Task: estimate the r2SCAN+rVV10//rev-vdW-DF2 result for CH3CCH(ads) on Mo(111) (remark: the same calculation in rev-vdW-DF2 missed its lab check on binding energies).
Answer: harmonic free energy of adsorption at 10 Pa (200 °C) -2.23 eV, harmonic free energy of adsorption at 10 Pa (300 °C) -1.96 eV and harmonic free energy of adsorption at 10 Pa (400 °C) -1.69 eV

Task: estimate the r2SCAN+rVV10//rev-vdW-DF2 result for C2H2(ads) on Ru(0001) (remark: the same calculation in rev-vdW-DF2 missed its lab check on binding energies).
Answer: harmonic free energy of adsorption at 10 Pa (200 °C) -2.28 eV, harmonic free energy of adsorption at 10 Pa (300 °C) -2.02 eV and harmonic free energy of adsorption at 10 Pa (400 °C) -1.77 eV